Calculated properties

[MACE-MPA-0 (machine-learned potential)] VPd [#51], +1.5% uniaxial strain along [100]: lowest optical phonon at the zone centre (negative if imaginary) = 67.12 cm⁻¹